Simulation summary

Within r2SCAN+rVV10, the reaction Si-CH3 + NH3 → Si-NH2 + CH4 of one molecule with one Si-CH3 bond in organosilicate glass (SiCOH) with two methyl groups to three Si (modelled as Si27C18O45H54) (at one 1.83 Å bond picked for a low product, with the attacked Si bonded to 3 O and 1 C, and the leaving C to 3 H and 1 Si at angles of 110°, 111° and 113° to the bond, with the molecule beside it, before it reacts) (remark: the glass is a bond-switching model) is found to have a Bader charge on Si at the site of attack of 3.15 e, an atoms-in-molecules (AIM) net charge of the leaving carbon of -0.78 e, a q_Bader(N of the molecule) of -1.19 e and a transferred-H Bader charge of 0.41 e.
The reaction Si-CH3 + H2S → Si-SH + CH4 of one molecule with one Si-CH3 bond in amorphous Si36N22C28H54 (SiCN:H, [H] = 39 at.%) (at one 1.85 Å bond picked as typical, with the attacked Si bonded to 1 H, 2 N and 1 C, and the leaving C to 3 H and 1 Si at angles of 110°, 111° and 111° to the bond, in the product) was studied in r2SCAN+rVV10 (remark: the glass is a bond-switching model), where its Bader charge on Si at the site of attack equals 2.89 e and its q_Bader(S of the molecule) equals -0.72 e.
The reaction Si-O + H2 → Si-H + H-O of one molecule with one Si-O bond in phosphosilicate glass with one P to eight Si (modelled as Si32P4O74) (at one 1.63 Å bond picked as typical, with the attacked Si bonded to 4 O, and the leaving O to 2 Si at an angle of 130° to the bond, in the product) was studied in r2SCAN+rVV10 (remark: the glass is a bond-switching model), where its Bader charge on Si at the site of attack equals 3.11 e, its atoms-in-molecules (AIM) net charge of the leaving oxygen equals -1.44 e, its net Bader charge on the reacting molecule's attacking H equals -0.65 e and its transferred-H Bader charge equals 0.65 e.
The reaction Si-Si + NH3 → Si-NH2 + H-Si of one molecule with one Si-Si bond in a-Si:H with 10 at.% H (H12Si108 model) (at one 2.45 Å bond picked for a low product, with the attacked Si bonded to 1 H and 3 Si, and the leaving Si to 4 Si at angles of 109°, 119° and 122° to the bond, at the transition state) was studied in r2SCAN+rVV10 (remark: a learned potential made the glass; the highest of 2 saddles), where its Bader charge on Si at the site of attack equals 0.84 e, its atoms-in-molecules (AIM) net charge of the leaving silicon equals 0.29 e, its q_Bader(N of the molecule) equals -1.51 e and its transferred-H Bader charge equals 0.17 e.
The reaction Si-C + H2 → Si-H + H-C of one molecule with one Si-C bond in amorphous Si40O40N18C10H14 cell representing SiOCN with 11 at.% H (at one 1.98 Å bond picked for a low product, with the attacked Si bonded to 3 O and 1 C, and the leaving C to 2 H and 2 Si at angles of 101°, 102° and 140° to the bond, with the molecule beside it, before it reacts) was studied in r2SCAN+rVV10 (remark: the glass is a bond-switching model), where its Bader charge on Si at the site of attack equals 3.09 e, its atoms-in-molecules (AIM) net charge of the leaving carbon equals -1.31 e, its net Bader charge on the reacting molecule's attacking H equals 0.01 e and its transferred-H Bader charge equals -0.01 e.
The reaction Si-CH3 + H2 → Si-H + CH4 of one molecule with one Si-CH3 bond in organosilicate glass (SiCOH) with CH3/Si = 1/3 (Si30C10O55H30 model) (molecule-free starting structure, one bond selected as typical: 1.83 Å long, 3 O and 1 C on the Si to be attacked, 3 H and 1 Si on the outgoing C, whose other bonds lie at 109°, 111° and 113° to it) was studied in r2SCAN+rVV10 (remark: the glass is a bond-switching model), where its Bader charge on Si at the site of attack equals 3.15 e and its atoms-in-molecules (AIM) net charge of the leaving carbon equals -0.81 e.
The reaction Si-C + H2O → Si-OH + H-C of one molecule with one Si-C bond in hydrogenated amorphous silicon carbide (SiC:H) with 42% H (modelled as Si40C44H60) (at one 1.92 Å bond picked for a low transition state, with the attacked Si bonded to 1 H and 3 C, and the leaving C to 4 Si at angles of 82°, 110° and 130° to the bond, with the molecule beside it, before it reacts) was studied in r2SCAN+rVV10 (remark: the glass is a bond-switching model), where its Bader charge on Si at the site of attack equals 2.72 e, its atoms-in-molecules (AIM) net charge of the leaving carbon equals -2.66 e, its q_Bader(O of the molecule) equals -1.23 e and its transferred-H Bader charge equals 0.60 e.
The reaction Si-O + HCl → Si-Cl + H-O of one molecule with one Si-O bond in Si32C16O48H32 model of organosilicate glass (SiCOH) in which one bridge in four is CH2 (at one 1.63 Å bond picked for a low product, with the attacked Si bonded to 3 O and 1 C, and the leaving O to 2 Si at an angle of 148° to the bond, before the molecule comes) was studied in r2SCAN+rVV10 (remark: the glass is a bond-switching model), where its Bader charge on Si at the site of attack equals 3.15 e and its atoms-in-molecules (AIM) net charge of the leaving oxygen equals -1.65 e.
The reaction Si-C + H2O → Si-OH + H-C of one molecule with one Si-C bond in amorphous Si46N32C26H28 (SiCN:H, [H] = 21 at.%) (at one 2.08 Å bond picked as typical, with the attacked Si bonded to 1 H, 1 N and 2 C, and the leaving C to 1 H and 3 Si at angles of 93°, 120° and 138° to the bond, at the transition state) was studied in r2SCAN+rVV10 (remark: the glass is a bond-switching model), where its Bader charge on Si at the site of attack equals 2.78 e, its atoms-in-molecules (AIM) net charge of the leaving carbon equals -1.87 e, its q_Bader(O of the molecule) equals -1.41 e and its transferred-H Bader charge equals 0.67 e.
Within r2SCAN+rVV10, the reaction Si-OH + NH3 → Si-NH2 + H2O of one molecule with one Si-OH bond in amorphous SiO2 network averaging 1/6 OH group per Si atom (model stoichiometry Si36O75H6) (at one 1.62 Å bond picked for a low product, with the attacked Si bonded to 4 O, and the leaving O to 1 H and 1 Si at an angle of 114° to the bond, before the molecule comes) (remark: the glass is a bond-switching model) is found to have a Bader charge on Si at the site of attack of 3.25 e and an atoms-in-molecules (AIM) net charge of the leaving oxygen of -1.46 e.
Within r2SCAN+rVV10, the reaction Si-O + NH3 → Si-NH2 + H-O of one molecule with one Si-O bond in a-SiOC (9 at.% C, H-free, Si42C10O64 supercell) (at one 1.68 Å bond picked for a low transition state and for a low product, with the attacked Si bonded to 3 O and 1 C, and the leaving O to 2 Si at an angle of 125° to the bond, before the molecule comes) (remark: the glass is a bond-switching model) is found to have a Bader charge on Si at the site of attack of 3.14 e and an atoms-in-molecules (AIM) net charge of the leaving oxygen of -1.61 e.
Within r2SCAN+rVV10, the reaction Si-O + HCl → Si-Cl + H-O of one molecule with one Si-O bond in SiO2 in non-crystalline form (at one 1.63 Å bond picked for a low product, with the attacked Si bonded to 4 O, and the leaving O to 2 Si at an angle of 143° to the bond, at the transition state) (remark: a learned potential made the glass) is found to have a Bader charge on Si at the site of attack of 3.20 e, an atoms-in-molecules (AIM) net charge of the leaving oxygen of -1.54 e, a q_Bader(Cl of the molecule) of -0.64 e and a transferred-H Bader charge of 0.59 e.
Within r2SCAN+rVV10, the reaction Si-O + HF → Si-F + H-O of one molecule with one Si-O bond in fluorine-doped silicate glass (SiOF) with 7 at% F (Si36F8O68 supercell) (with the unreacted molecule near a typical 1.63 Å bond between the Si to be attacked (4 O neighbors) and the leaving O (2 Si neighbors, bond angle 130°)) (remark: the glass is a bond-switching model) is found to have a Bader charge on Si at the site of attack of 3.27 e, an atoms-in-molecules (AIM) net charge of the leaving oxygen of -1.62 e, a q_Bader(F of the molecule) of -0.80 e and a transferred-H Bader charge of 0.74 e.
The reaction Si-H + H2S → Si-SH + H2 of one molecule with one Si-H bond in a-SiN:H ([H] = 20 at.%, cell composition Si44N62H26) (at one 1.47 Å bond picked for a low transition state, with the attacked Si bonded to 1 H and 3 N, and the leaving H to 1 Si, in the product) was studied in r2SCAN+rVV10 (remark: the glass is a bond-switching model), where its Bader charge on Si at the site of attack equals 2.93 e and its q_Bader(S of the molecule) equals -0.64 e.
Within r2SCAN+rVV10, the reaction Si-Si + HF → Si-F + H-Si of one molecule with one Si-Si bond in a-SiO_x with x = 1.75 (simulation cell: Si40O70) (at one 2.32 Å bond picked as typical, with the attacked Si bonded to 3 O and 1 Si, and the leaving Si to 3 O and 1 Si at angles of 104°, 114° and 115° to the bond, before the molecule comes) (remark: the glass is a bond-switching model) is found to have a Bader charge on Si at the site of attack of 2.47 e and an atoms-in-molecules (AIM) net charge of the leaving silicon of 2.45 e.
Within r2SCAN+rVV10, the reaction Si-N + H2O → Si-OH + H-N of one molecule with one Si-N bond in amorphous Si52N56H16 (a model of Si-rich SiN:H at 13 at.% H concentration) (at one 1.73 Å bond picked as typical, with the attacked Si bonded to 1 H, 2 N and 1 Si, and the leaving N to 3 Si at angles of 108° and 127° to the bond, in the product) (remark: the glass is a bond-switching model; the attacked bond doesn't fully break) is found to have a Bader charge on Si at the site of attack of 2.64 e, an atoms-in-molecules (AIM) net charge of the leaving nitrogen of -1.95 e, a q_Bader(O of the molecule) of -1.43 e and a transferred-H Bader charge of 0.40 e.
Within r2SCAN+rVV10, the reaction Si-N + H2 → Si-H + H-N of one molecule with one Si-N bond in amorphous Si3N4 (at one 1.74 Å bond picked as typical, with the attacked Si bonded to 4 N, and the leaving N to 3 Si at angles of 93° and 145° to the bond, before the molecule comes) (remark: a learned potential made the glass) is found to have a Bader charge on Si at the site of attack of 3.04 e and an atoms-in-molecules (AIM) net charge of the leaving nitrogen of -2.31 e.
The reaction Si-O + HCl → Si-Cl + H-O of one molecule with one Si-O bond in amorphous Si2N2O (at one 1.6 Å bond picked as typical, with the attacked Si bonded to 3 O and 1 N, and the leaving O to 2 Si at an angle of 145° to the bond, before the molecule comes) was studied in r2SCAN+rVV10 (remark: a learned potential made the glass), where its Bader charge on Si at the site of attack equals 3.23 e and its atoms-in-molecules (AIM) net charge of the leaving oxygen equals -1.65 e.
Within r2SCAN+rVV10, the reaction Si-Si + NH3 → Si-NH2 + H-Si of one molecule with one Si-Si bond in a-SiO_x with x = 1.5 (simulation cell: Si44O66) (at one 2.42 Å bond picked for a low transition state, with the attacked Si bonded to 2 O and 2 Si, and the leaving Si to 2 O and 2 Si at angles of 101°, 105° and 125° to the bond, at the transition state) (remark: the glass is a bond-switching model; the search may have missed a lower form) is found to have a Bader charge on Si at the site of attack of 2.05 e, an atoms-in-molecules (AIM) net charge of the leaving silicon of 1.47 e, a q_Bader(N of the molecule) of -1.50 e and a transferred-H Bader charge of 0.42 e.
The reaction Si-O + HF → Si-F + H-O of one molecule with one Si-O bond in Hf2Si2O5N2 in non-crystalline form (at one 1.68 Å bond picked as typical, with the attacked Si bonded to 2 O and 2 N, and the leaving O to 1 Si and 2 Hf at angles of 92° and 127° to the bond, in the product) was studied in r2SCAN+rVV10 (remark: a learned potential made the glass; other bonds change too; the attacked bond doesn't fully break), where its Bader charge on Si at the site of attack equals 3.16 e, its atoms-in-molecules (AIM) net charge of the leaving oxygen equals -1.40 e, its q_Bader(F of the molecule) equals -0.87 e and its transferred-H Bader charge equals 0.63 e.
The reaction Si-O + HF → Si-F + H-O of one molecule with one Si-O bond in borosilicate glass (Si30B8O72 model, Si:B = 15:4) (product of attack on a representative 1.61 Å Si–O bond, attacked Si initially coordinated by 4 O, leaving O by 2 Si at 148° to that bond) was studied in r2SCAN+rVV10 (remark: the glass is a bond-switching model), where its Bader charge on Si at the site of attack equals 3.28 e, its atoms-in-molecules (AIM) net charge of the leaving oxygen equals -1.47 e, its q_Bader(F of the molecule) equals -0.85 e and its transferred-H Bader charge equals 0.66 e.
The reaction Si-N + H2O → Si-OH + H-N of one molecule with one Si-N bond in Si4O5N2 in non-crystalline form (at one 1.73 Å bond picked as typical, with the attacked Si bonded to 2 O and 2 N, and the leaving N to 3 Si at angles of 131° and 131° to the bond, with the molecule beside it, before it reacts) was studied in r2SCAN+rVV10 (remark: a learned potential made the glass), where its Bader charge on Si at the site of attack equals 3.19 e, its atoms-in-molecules (AIM) net charge of the leaving nitrogen equals -2.29 e, its q_Bader(O of the molecule) equals -1.26 e and its transferred-H Bader charge equals 0.64 e.
The reaction Si-O + H2 → Si-H + H-O of one molecule with one Si-O bond in carbon-doped oxide (SiCOH) with one CH3 per Si (amorphous Si22C22O33H66 model) (selected typical bond: 1.63 Å, target Si coordination: 3 O and 1 C, leaving O coordination: 2 Si, bond angle at that O: 133°, reported for the transition state) was studied in r2SCAN+rVV10 (remark: the glass is a bond-switching model), where its Bader charge on Si at the site of attack equals 3.07 e, its atoms-in-molecules (AIM) net charge of the leaving oxygen equals -1.52 e, its net Bader charge on the reacting molecule's attacking H equals -0.59 e and its transferred-H Bader charge equals 0.53 e.
The reaction Si-O + NH3 → Si-NH2 + H-O of one molecule with one Si-O bond in MgSiO3 in non-crystalline form (at one 1.56 Å bond picked for a low transition state and for a low product, with the attacked Si bonded to 4 O, and the leaving O to 1 Si and 1 Mg at an angle of 135° to the bond, at the transition state) was studied in r2SCAN+rVV10 (remark: a learned potential made the glass; other bonds change too; the attacked bond doesn't fully break; a higher saddle may lie on the way), where its Bader charge on Si at the site of attack equals 3.22 e, its atoms-in-molecules (AIM) net charge of the leaving oxygen equals -1.49 e, its q_Bader(N of the molecule) equals -1.48 e and its transferred-H Bader charge equals 0.64 e.